Within PBEsol, GeSi5 (P2/m) (at 1 GPa) is found to have a longest distance from Ge to its first shell of neighbours of 2.433 Å and a change in volume of -1.077 %.